Simulation summary

## ordered Ge0.25Si0.75 [P-4m2], Bi_Ge defect, chemically ordered alloy
HSE06 results
nearest-neighbour Bi–Si distance, charge state +1: 2.60 angstrom
Bi off-site displacement, q = +1: 0.01 angstrom
nearest-neighbour Bi–Si distance, charge state 0: 2.63 angstrom
Bi off-site displacement, q = 0: 0.05 angstrom